First-principles data

| Crystal | Symmetry | System | Method | Result |
|---|---|---|---|---|
| ordered Ga0.2Al0.8P | R3m | - | r2SCAN+D3(BJ) | V/N 20.2 Å^3/atom |
| GaAlO3 | R3m | (0001) plane strained biaxially by +1% | GGA-PBEsol | V/N 9.8 Å^3/atom |
| Ta3VSe10 | Pm | - | DFT-LDA | first-shell ⟨d⟩ at the Se site 2.481 angstrom |
| Ti6CN5 | C2/m | +3% biaxial strain in the (001) plane, other dimensions held | GGA-PBE | average nearest-neighbour interatomic distance 2.139 angstrom; minimum first-shell distance around N 2.139 angstrom; distance from N to its farthest first-shell neighbor 2.226 angstrom |
| InNaO | P4/mmm | - | PW91 | density of states within about 0.4 eV of the Fermi energy 0.237 states/eV per atom |
| CuIn | P-3m1 | - | r2SCAN meta-GGA | V/N 18.8 Å^3/atom |
| TiMoSSe3 | P3m1 | on the lattice of WMoSSe3 | PBE+D3(BJ) | average nearest-neighbour interatomic distance 2.484 angstrom; mean Ti-site bond distance (CN = 6) 2.517 angstrom |
| ordered W0.5Mo0.5S2 | - | isolated sheet, +1.5% in-plane uniaxial strain perpendicular to the shortest lattice vector | GGA-PBE | strain energy per atom 2.782 meV/atom; σ_2D (uniaxial, tensile positive) 1.934 N/m |